[DFT (r2SCAN)] cubic LaPd₄Ag (F4̄3m): interband imaginary permittivity ε″ at 3 eV = 11, interband imaginary permittivity ε″ at 5 eV = 9.2
[DFT (r2SCAN)] trigonal LaMg₃Al₈ (P3m1): lightness in the CIE L*a*b* color space = 89, CIE a* = 0.00, CIE b* = -2, C* value in CIELAB color space = 2